orthorhombic Cu2OF2 (#70) by r2SCAN meta-GGA → calculated Eg 1.44 eV
monoclinic LiCuV4O12 (#5) by HSE06 hybrid DFT → calculated Eg 2.08 eV